According to r²SCAN+SOC, C substituting for P in BaIrP in P213 (1 in 16) (remark: doubtful: it includes the strain energy of another functional's geometry) has a substitution energy of 3.7 eV. At the HSE06 level, the (110) surface of NaO in Cmce (4.3 Å film) shows a calculated band gap of 3.0 eV. According to PBEsol, a (001) thin film of MgY2Se3 (slab thickness of about 9 Å, indexed in the ordered cell, Y atoms nearest the surface replaced with Dy) has a mean distance to the nearest neighbour of 2.785 Å and a height between the outermost atoms of 5.859 Å. At the PBEsol level, the Sc4RuPd3 (110) surface in P4/mmm (6.8 Å thick) shows a surface energy of 1.6 J/m².